Task: estimate the r2SCAN result for Zr10AlSn5 in C2/m (close pair).
Answer: shortest Al–Al distance 3.481 Å

Q: What does r²SCAN+D3(BJ)-ATM give for Ba2LaRuO6 in Fm-3m (remark: not the ground state)?
A: The total magnetic moment per atom is 0.3 Bohr magnetons per atom.

Task: estimate the r2SCAN result for an Al-on-Hg substitution (next to 1 S and 3 Se) in CdHg3S3Se in R3m (1 in 12).
Answer: calculated occupied-unoccupied gap 0.000 eV

Q: What does PBEsol give for Sc2NbSi2 in P4/mbm?
A: The E_form is -0.7 eV per atom.